We ran RPBE on an Al2=O• dangling bond near the a-Al2O3/1L MoS2 interface (1.7 Å into the amorphous Al2O3 from interface 1, total charge 0, reaction: O-H + H′2 → O-H′ + HH′) (remark: one path at one site in one model; an end point may not be fully relaxed; not checked against measurements) and found that its E_final − [E(isolated neutral passivated site) + E(H2, gas)] is 0.44 eV.
We ran r2SCAN+rVV10 on an In dangling bond (backed by two P and one O) near the interface of Al2O3 on In-terminated InP(001) (0.4 Å into the InP from interface 2, the lower cation-terminated (001) face of InP against Al2O3, total charge 0, reaction: In-H + H′2 → In-H′ + HH′) (remark: one path at one site in one model; the products have a lower arrangement; not checked against measurements) and found that its E_final − [E(isolated neutral passivated site) + E(H2, gas)] is 0.20 eV.